Simulation summary

We ran r2SCAN on Ca₈SnGeP₂ (I4/mmm) (under an applied pressure of 3 GPa) (remark: without LO-TO splitting) and found that its highest zone-center phonon frequency is 249 cm⁻¹. We ran SevenNet-0 (machine-learned potential) on PtNi₄ (I4/m) (uniaxial strain ∥ [110]: -1.5%) (remark: without LO-TO splitting) and found that its highest zone-center phonon frequency is 237 cm⁻¹.